First-principles data

monoclinic Be3(AsO4)2·2H2O in C2/c
functional: DFT-r2SCAN
frequency of the strongest IR mode: 3287 1/cm
maximum IR mode intensity: 2599 km/mol
total infrared intensity: 15440 km/mol
highest longitudinal-optic (LO) polar mode frequency: 3682 1/cm

rhombohedral Mg2InCr3S8 in R-3m
functional: DFT-r2SCAN
phonon free energy at 50 K: 45 meV atom⁻¹
phonon free energy at 100 K: 43 meV atom⁻¹
phonon free energy at 200 K: 31 meV atom⁻¹
phonon free energy at 298 K: 10 meV atom⁻¹
phonon free energy at 600 K: -96 meV atom⁻¹
phonon free energy at 1000 K: -294 meV atom⁻¹

tetragonal LiTlO2 in I41/amd
functional: DFT-r2SCAN
enthalpy of formation: -1.2 eV atom⁻¹

orthorhombic Li3TaO4 in Pmn21
functional: DFT-r2SCAN
elastic constant C11: 123 GPa
elastic constant C12: 49.8 GPa
elastic constant C13: 51.8 GPa
elastic constant C22: 116 GPa
elastic constant C23: 50.2 GPa
elastic constant C33: 63.7 GPa